Calculated properties

manganese gold oxide (MnAuO$_3$) (P$\bar{1}$)
functional: HSE06
remark: not the ground state
lattice constant a: 4.550 Å
lattice constant b: 5.910 Å
lattice constant c: 4.942 Å

scandium tin bismuth nitride (Sc$_4$SnBiN$_2$) (P$\bar{6}$m2)
functional: r2SCAN
lattice constant a: 3.340 Å
lattice constant c: 14.35 Å

MnAl (Pm-3m), Ge substituting for Al, 1 in 16
functional: r2SCAN
lattice constant a: 3.031 Å
mean distance from the doped site to its 8 nearest neighbours: 2.606 Å
change in volume per atom: 0.057 %

scandium nickel phosphide (ScNi$_2$P$_2$) (I4/mmm)
functional: r2SCAN
lattice constant a: 3.735 Å
lattice constant c: 9.247 Å